A (10-13) slab of Al2IrO6 in #163 was studied in r2SCAN, where its surface energy γ equals 1.19 J/m2. Within r2SCAN, the (11-1) surface of CaBe(CO3)2 in C2 is found to have a surface energy γ of 0.73 J/m2. A (104) slab of CsRb2TlAt4 in #123 was studied in r²SCAN+rVV10, where its surface energy γ equals 0.21 J/m2. The (120) surface of MgTi5Cr6Ge6 in Amm2 was studied in r2SCAN, where its surface energy γ equals 1.72 J/m2. Within r2SCAN, a (001) slab of Ni2CrS4 in #74 is found to have a surface energy γ of 0.74 J/m2. A (001) slab of BiCr2O5 in #19 was studied in r2SCAN, where its surface energy γ equals 1.05 J/m2. Within r2SCAN, a (100) slab of Ti3Sn in #223 is found to have a surface energy γ of 1.69 J/m2. Within r2SCAN, a (101) slab of AgInI2 in #140 is found to have a surface energy γ of 0.11 J/m2. Within r2SCAN, a (2-1-12) slab of Be6Al2O9 in #162 is found to have a surface energy γ of 1.76 J/m2. Within r2SCAN, a (100) slab of Cs4Mg3F10 in #64 is found to have a surface energy γ of 0.40 J/m2. Within r2SCAN, a (20-21) slab of Zr3Rh2In3 in #189 is found to have a surface energy γ of 1.54 J/m2. The (21-1) surface of HfTi4N in C2/c was studied in r2SCAN, where its surface energy γ equals 2.31 J/m2.